DFT results

Formula, Space group, System, Theory, Volume [Å³/atom]
GaAl2Sb3, Imm2, -2% axial strain in the [010] direction, PBE, 29.9
Ni3Cu3Sn2, R-3m, -, PET-OMat-S (machine-learned potential), 13.7
Sr2ZrTiO6, P4/mmm, -, MACE-MPA-0 (machine-learned potential), 13.6
Ti2SnSiO8, Pmmm, pressurized to 4 GPa, rigid-ion Morse (force field), 10.2